Calculated properties

At the r2SCAN+rVV10 level, Zr2PS2 (space group R-3m, rhombohedral) shows an average volume of zirconium atoms by Bader partitioning of 12.9 Å^3, an average volume of phosphorus atoms by Bader partitioning of 23.4 Å^3 and an average volume of sulfur atoms by Bader partitioning of 27.9 Å^3. At the DFT (r2SCAN) level, pyrite-type palladium diantimonide shows an average volume of palladium atoms by Bader partitioning of 19.9 Å^3 and an average volume of antimony atoms by Bader partitioning of 24.8 Å^3. At the DFT (r2SCAN) level, TiPd2Al3 (space group P4/mmm, tetragonal) shows an average volume of titanium atoms by Bader partitioning of 13.3 Å^3, an average volume of palladium atoms by Bader partitioning of 21.9 Å^3 and an average volume of aluminum atoms by Bader partitioning of 10.7 Å^3. According to r2SCAN+U, SrMgFe(PO4)2 (space group P-1, triclinic) has an average volume of strontium atoms by Bader partitioning of 17.0 Å^3, an average volume of magnesium atoms by Bader partitioning of 5.1 Å^3, an average volume of iron atoms by Bader partitioning of 9.6 Å^3, an average volume of phosphorus atoms by Bader partitioning of 2.8 Å^3 and an average volume of oxygen atoms by Bader partitioning of 14.7 Å^3.